DFT results

1. hexagonal WCoP (No. 189): DFT (r2SCAN) enthalpy of formation -0.35 eV per atom
2. cubic Li₂EuCd (No. 225): DFT (r2SCAN) enthalpy of formation -0.12 eV per atom
3. zinc-blende CdTe: hybrid DFT (HSE06) enthalpy of formation -0.59 eV per atom; vs measured: formation enthalpy = -102 kJ/mol (298 K)
4. LiMn5O6 (C222): r2SCAN+U enthalpy of formation -1.95 eV per atom